Calculated properties

- Y4Rh3 (I-43d): DFT (r2SCAN) (remark: metallic, and in good metals electrons carry most of the heat) bulk over shear modulus 3.73, longitudinal sound speed 4.10 km/s, transverse sound speed 1.82 km/s, mean sound speed 2.05 km/s, Debye temperature 217 K, minimum lattice thermal conductivity 0.54 W/(m K)